LDA gives a neutral missing silicon atom (site 1 of 2) in Fe2AlSi (Pm-3m, cubic) (32-atom cell, μ_i = μ_i(pure element)) (remark: doubtful: it includes the strain energy of another functional's geometry) a defect formation enthalpy ΔH_f of 3.71 eV.

r2SCAN+SOC gives a substitutional silver impurity at the palladium site (11-fold site) in BaPd4B (Pnma, orthorhombic) (1/16 substitution) an average DOS within approximately ±0.4 eV of the Fermi level of 0.295 states/eV per atom.

r2SCAN+D3(BJ) gives the (111) facet of Cs2PoAt6 (Fm-3m, cubic) (6.9 Å thick layer) an ionization potential of 5.72 eV.

HSE06 predicts that ZrMoWO8 (Cc, monoclinic) has a calculated bandgap energy of 4.53 eV.